Simulation summary

NaPd2H5 in #65 / r2SCAN / magnetization M 0.00 μB/atom
MnAsO4·H2O in #15 / r2SCAN+rVV10 / magnetization M 0.00 μB/atom
zb-manganese arsenide / r2SCAN / magnetization M 2.00 μB/atom; vs observed: MnAs (NiAs type, P63/mmc): saturation moment per atom = 1.7 μB (extrapolated to 0 K, magnetization)
Mn4RhSb4 in #194 / r2SCAN / magnetization M 1.74 μB/atom
Be2AlCrO5 in #9 / PBE / magnetization M 0.33 μB/atom
LiLaBi2 in P4/nmm / r2SCAN+rVV10 / magnetization M 0.00 μB/atom
KPt4Cu in P-6m2 / r2SCAN / magnetization M 0.00 μB/atom
TlSnSbSe3 in C2/m / r2SCAN+rVV10 / magnetization M 0.00 μB/atom
Ti2CN in #194 / r2SCAN / magnetization M 0.00 μB/atom
Gd2Pb in #194 / r2SCAN / magnetization M 5.33 μB/atom
NaCl-type tin arsenide / r2SCAN / magnetization M 0.00 μB/atom
alpha-quartz SiO2 in P3221 / r2SCAN+rVV10 / magnetization M 0.00 μB/atom
Rb2MgHfS4 in #5 / r2SCAN+rVV10 / magnetization M 0.00 μB/atom
MnSiTeO6 in P-31c / r2SCAN+U+rVV10 / magnetization M 0.00 μB/atom
anti-K2NiF4-type Ca4As2O / PBE / magnetization M 0.00 μB/atom
Fe(CN)2 in #12 / r2SCAN / magnetization M 0.00 μB/atom
GaSiBr3 in #10 / r2SCAN+rVV10 / magnetization M 0.00 μB/atom
Ca3Pt4Al4 in #217 / r2SCAN / magnetization M 0.00 μB/atom
Li3B2Cl9 in #4 / r2SCAN+rVV10 / magnetization M 0.00 μB/atom
B2O3 (boric oxide) in #9 / r2SCAN / magnetization M 0.00 μB/atom
CuCr2S3Cl in #166 / r2SCAN / magnetization M 0.86 μB/atom; vs observed: CuCr2S3Cl (spinel, Fd-3m): saturation moment per atom = 0.734 μB
Na2Be4SiP2 in #139 / LAK / magnetization M 0.00 μB/atom
CsCl-type rubidium bromide in #221 / HSEsol / magnetization M 0.00 μB/atom
NaHf2AsS3 in #2 / r2SCAN / magnetization M 0.00 μB/atom
Na3YBr6 in C2/m / PBE / magnetization M 0.00 μB/atom
FeF4 (iron tetrafluoride) in #1 / r2SCAN+U / magnetization M 0.27 μB/atom
TaTeBr3 in #13 / r2SCAN+D4 / magnetization M 0.00 μB/atom
Ca3Mg in #221 / r2SCAN / magnetization M 0.00 μB/atom
Cs2OsCdH6 in #225 / r2SCAN / magnetization M 0.00 μB/atom
RbXeF5 in #8 / r2SCAN / magnetization M 0.00 μB/atom
NaCuSe in #216 / HSE06 / magnetization M 0.00 μB/atom
AgBiCdO4 in #10 / r2SCAN+rVV10 / magnetization M 0.00 μB/atom